First-principles data

* orthorhombic IrCuAl$_2$ (Cmme, #67), lead incorporated on the iridium sublattice (Pb$_{Ir}$), 1 of 8 replaced: r2SCAN meta-GGA a-axis length 5.241 Å, lattice parameter b 7.914 Å, cell parameter along the c axis 5.349 Å, average distance from the dopant site to its 14 nearest neighbors 2.929 Å, relative change in volume per atom 4.313 %
* alpha″-Fe$_8$N, (101) surface plane, 12.4 Å thick: HISS max. atomic spin moment m$_s$ 3.183 μ_B